α-quartz SiO2 (#154), carbon at the silicon position, charge -1, spin 1/2, about C1 symmetry, nucleus: O with 1 C at 1.36 Å and 1 Si at 1.63 Å, 1.36 Å from the atom with the most spin, the higher in isotropic coupling's size of 2 such by DD-PBE0 on HSE06 geometries (remark: this charge is never the stable one) => ¹⁷O Fermi contact term -7.46 MHz, ¹⁷O anisotropic hfi parameter (A∥ − a)/2 -16.8 MHz, e²qQ/h for ¹⁷O -9.31 MHz, local spin population from Voronoi analysis 0.083 electrons